Computed values

According to BEEF-vdW on rev-vdW-DF2 geometries, an ordered monolayer of the silanetriol C12H25F3O3Si (O-H* + R-Si(OH)3 → O-Si(OH)2R* + H2O, R = 12,12,12-trifluorododecyl) on α-cristobalite SiO₂(101) (4.9 single silanols/nm²) (surface density 4.9 molecules per nm², 2 in each cell) (remark: this kind of calculation missed its lab check; such changes were mostly too negative; the silanes aren't cross-linked) has a coating-induced work function change Δφ from the vacuum level shift under flat-band conditions of 2.10 eV.
According to r2SCAN, an O atom (bonded to 2 Ga and 1 Zn; 2.46 Å from the defect) at interstitial H (charge -1; as H on metal; nearest metals Ga at 1.7 Å, Ga at 1.8 Å, Ga at 3.2 Å, Ga at 3.3 Å and Ga at 3.6 Å) in non-crystalline Ga-Zn oxide of metal composition Ga:Zn = 2:1 (remark: such values missed their lab check; a learned potential made the glass; usually not the lowest form at this charge; includes a lasting rearrangement of the glass) has a ¹⁷O quadrupole coupling constant (C_Q) of 4.77 MHz and an asymmetry ηQ of the quadrupole coupling tensor of 0.69.
At the r2SCAN level, a substitutional Al impurity at the Si site in zircon (ZrSiO₄) shows a number of singly occupied orbitals in the 0 charge state of 1 and a number of singly occupied orbitals in the -1 charge state of 0.0.
At the r2SCAN level, an O atom (bonded to 1 In and 2 Ga; 3.35 Å from the defect) at an O vacancy holding two H (charge +2; as one H on metal and a hydroxyl; the missing O was bonded to 2 In and 1 Ga; nearest metals Ga at 1.9 Å, In at 2.3 Å, In at 2.3 Å, Ga at 3.6 Å and In at 3.7 Å) in non-crystalline In-Ga oxide of metal composition In:Ga = 1:1 (remark: such values missed their lab check; a learned potential made the glass) shows a ¹⁷O quadrupole coupling constant (C_Q) of 4.53 MHz and an asymmetry ηQ of the quadrupole coupling tensor of 0.40.
At the r2SCAN with HSE06 band edges level, a Co substitutional in elemental silicon-I (remark: less sure for a partly filled d or f shell; this method missed its lab check) shows an ε(+/0) − Ev of 0.33 eV, a donor ionization energy (+/0) of 0.81 eV, an acceptor ionization energy (0/-) of 0.96 eV and an Ec − ε(0/-) of 0.19 eV. Experimentally, Si (Fd-3m) has a defect level above the valence band of 0.4 eV (for Co, donor, substitutional, mean of 4 results), a defect level above the valence band of 0.23 eV (single crystal, for Co, donor, hole trap in p-type, DLTS), a defect level above the valence band of 0.39 eV (for Co, acceptor) and a defect level below the conduction band of 0.53 eV (for Co, acceptor, defect configuration uncertain, Hall effect or DLTS).
According to rev-vdW-DF2, the CH₂CHCHCH₂O adsorbate on Ru(0001) has a net Bader charge of the adsorbate of -0.75 e, a work function change upon adsorption at one adsorbate per 1.02 nm² of -0.76 eV and a highest harmonic wavenumber of the adsorbate of 3070 cm-1.
At the r2SCAN-D4//PBE0-D3(BJ) level, the gas-phase reaction Lu(OiPr)3 → Lu(OiPr)2 + OiPr (remark: not checked against measurements) shows an enthalpy of bond dissociation at 298 K of 428.2 kJ mol⁻¹.
At the r2SCAN level, an In atom (bonded to 5 O and 1 H; to 6 O without the defect; 2.24 Å from the defect) at an O vacancy holding one H (charge +1; as H on metal; the missing O was bonded to 2 In, 1 Ga and 1 Zn; nearest metals Ga at 1.8 Å, In at 2.2 Å, In at 2.6 Å, Zn at 3.6 Å and Zn at 3.7 Å) in amorphous InGaZnO₄ with a low mass density of 5.53 g cm⁻³ (remark: such values missed their lab check, which had only other elements; a learned potential made the glass; includes a lasting rearrangement of the glass) shows a ¹¹⁵In nuclear quadrupole coupling constant (C_Q) of 102 MHz and an asymmetry ηQ of the quadrupole coupling tensor of 0.84.
According to HSE06 ΔSCF on r2SCAN+rVV10 geometries, a C atom (bonded to 3 H and In; one of 3 alike) of intact adsorbed InMe3 on a-Al₂O₃ with OH coverage of 7.2 nm⁻² (adsorption density 0.90 nm⁻²) (remark: not checked against measurements; one small patch, and a learned potential made the glass; the surface is metastable, as it has a lower form; at best metastable, as a reacted form is lower; a bond of the surface opens) has a ΔEB(C 1s) relative to gas-phase TMIn (C bound to 3 H and In) of -1.44 eV.
At the harmonic transition-state theory on r2SCAN+rVV10//rev-vdW-DF2 level, Al(CH₃)F₂* → Al(CH₃)F* + F* on the Al-terminated Al₃Ti(110) surface (remark: the same calculation in rev-vdW-DF2 missed its lab check on barriers) shows a log10 of the forward rate constant in s⁻¹ at 200 °C of 5.9, a log10 of the forward rate constant in s⁻¹ at 300 °C of 7.2, a log10 of the forward rate constant in s⁻¹ at 400 °C of 8.1, a log₁₀(k_−1/s⁻¹), reverse step, per site with θ = 1 for each reacting adsorbate, T = 300 °C of 11.3 and a log10 of the reaction probability per gas-surface collision at 300 °C of 0.0.
According to LDA, scandium- and fluorine-doped TiO₂ of the α-PbO₂ type (1 Sc in place of titanium and 1 F in place of oxygen in 16 formula units) (relaxed to zero stress, lowest-energy configuration sampled) (remark: the same calculation in r2SCAN+rVV10 missed its lab check; these methods wrongly put other TiO2 phases below rutile; the α-PbO2-type cell's phonons weren't tested) has a total-energy difference (this phase minus rutile) of -24.6 meV per formula unit.
At the r2SCAN ΔSCF on r2SCAN+rVV10 geometries level, a surface Ir atom (bonded to 9 Ir, and to Si of the adsorbate; 0.1 Å above the adsorbate-free surface's top heavy atom; one of 2 alike) beside reacted SiH2I2 (split into SiH (on Ir), H (on Ir) and 2 × I (on Ir)) on clean Ir(111) surface (adsorption density 0.98 nm⁻²) (remark: its lab check passed, but had no case like this; other products may be lower) shows a BE(Ir 4f7/2) relative to the Fermi edge with single-line experimental calibration of 60.38 eV, a XPS chemical shift of Ir 4f7/2 from the substrate component of -0.43 eV, an initial-state Ir 4f7/2 chemical shift referenced to the substrate signal of -0.56 eV and an Ir 4f7/2 final-state shift vs. the substrate line of 0.13 eV.
At the PBE0-D3(BJ)//ωB97X-D3(BJ) level, the gas-phase dissociative electron attachment e⁻ + SeMeBr → SeBr + CH3⁻ (remark: not checked against measurements) shows a thermodynamic threshold energy at 0 K of 2.60 eV.
According to PBEsol, YCu₂Si₂ (yttrium copper silicide) [I4/mmm] (DFT-r2SCAN optimised crystal structure) has a ρ₀λ product along a (constant mean free path approximation) of 16.8 ×10⁻¹⁶ Ω m², a ρλ along the c axis at constant λ of 13.6 ×10⁻¹⁶ Ω m² and a ρ·λ (constant-MFP model, with ρ taken as 3/Tr σ) of 15.6 ×10⁻¹⁶ Ω m².
According to RPBE on r2SCAN+rVV10 geometries, single Zr atom on freestanding pristine monolayer 1T-HfS₂ (remark: the same calculation in r2SCAN+rVV10 missed its lab check; may not be converged) has an adsorption energy at the most stable site, relative to the isolated atom (positive = bound) of 4.70 eV and a ΔETS for atom permeation, referenced to the gas-phase atom of -1.91 eV.
According to r2SCAN, interstitial hydrogen in amorphous indium gallium zinc oxide (In:Ga:Zn = 1:3:2) (H bound to Ga/In at 1.83/2.10 Å, q = -1, no O closer to H than the one at 2.35 Å) (remark: a learned potential made the glass; this method's wavenumbers just missed their lab check) has a highest harmonic vibrational frequency of H of 1191 cm-1 and a QTAIM charge of H of -0.52 e.
At the transition-state theory on ωB97M(2)//PBE0-D3(BJ) level, the gas-phase reaction TaEt5 + NH3 → TaEt4(NH2) + C2H6 (remark: not checked against measurements; the barrier from the reactants' complex may be much higher) shows a common logarithm of the pseudo-unimolecular rate constant in s⁻¹ at 200 °C with the co-reactant at 100 Pa of -2.6, a common logarithm of the pseudo-unimolecular rate constant in s⁻¹ at 300 °C with the co-reactant at 100 Pa of -1.7 and a common logarithm of the pseudo-unimolecular rate constant in s⁻¹ at 400 °C with the co-reactant at 100 Pa of -1.1.
At the r2SCAN level, interstitial oxygen in amorphous indium zinc oxide (In:Zn = 1:3) (EF at the CBM, referenced to ½O₂) (remark: a learned potential made the glass; not checked against measurements, and a related check on crystals missed) shows a std. dev. of formation energy over sites, q = 0 of 0.12 eV and a std. dev. of formation energy over sites, q = -2 of 0.26 eV.
According to rev-vdW-DF2, surface-bound SiFI₃ on silicon-terminated NiSi₂(111) (remark: this method missed its lab check) has an energy of adsorption (negative = exothermic) of -0.67 eV and a formation energy w.r.t. HF(g) + SiH₄(g) + HI(g) + H₂(g) of -3.84 eV.
According to r2SCAN, an O atom (bonded to 1 In, 1 Ga and 2 Zn; 3.20 Å from the defect) at an O vacancy (charge 0; the missing O was bonded to 1 In, 1 Ga and 1 Zn; nearest metals Ga at 1.5 Å, In at 1.7 Å, Zn at 2.3 Å, In at 3.2 Å and Zn at 3.4 Å) in non-crystalline In–Ga–Zn oxide with [In]:[Ga]:[Zn] = 4:2:3 (remark: such values missed their lab check; a learned potential made the glass) has a ¹⁷O quadrupole coupling constant (C_Q) of 2.25 MHz and an asymmetry ηQ of the quadrupole coupling tensor of 0.52.
At the r2SCAN + a Boltzmann size-effect model level, beta′-AgZn (monocrystalline, zero surface specularity, mean over crystallographic orientations) (remark: not checked against measurements; its bulk resistivity comes from a calculation that missed its lab check) shows a thin-film resistivity at 295 K and 5 nm thickness of 12.9 μΩ cm, a thin-film resistivity at 295 K and 10 nm thickness of 9.27 μΩ cm, a thin-film resistivity at 295 K and 20 nm thickness of 7.29 μΩ cm and a thin-film resistivity at 295 K and 50 nm thickness of 6.08 μΩ cm.
At the transition-state theory on RPBE//r2SCAN+rVV10 level, the reaction Ga(CH3)3(g) → Ga(CH3)2* + CH3* (dissociative adsorption) at two atoms of one trimer (bare As and bare As) on clean GaAs (111)B substrate with the (2×2) surface structure (1.66 nm² surface cell) (remark: r2SCAN+rVV10 missed its lab check on barriers) shows a lg(r/s⁻¹) per free surface site, gas → TS, 1 Torr, 400 °C of -11.5, a lg(r/s⁻¹) per free surface site, gas → TS, 1 Torr, 550 °C of -9.3 and a lg(r/s⁻¹) per free surface site, gas → TS, 1 Torr, 700 °C of -7.7.
At the HSE06 level, wurtzite GaN with Li on 8.33% of the cation sites and P on 8.33% of the cation sites (stress-free, one quasi-random Ga40Li4P4N48 cell, single domain) (remark: the same calculation in r2SCAN+rVV10 missed its lab check) shows a piezoelectric strain coefficient d31 of -1.3 pm/V and a piezoelectric strain coefficient d15 of -2.7 pm/V.
According to PBE0-D3(BJ), gaseous ScCl2(OMe) has a permanent electric dipole moment of 3.37 D, a HOMO eigenvalue of -8.58 eV, a theoretical E_LUMO − E_HOMO of 6.09 eV, a zero point energy of 115.1 kJ mol⁻¹, a S°(298 K) of 392 J/(mol K) and a strongest infrared absorption peak, harmonic wavenumber of 1220 cm-1.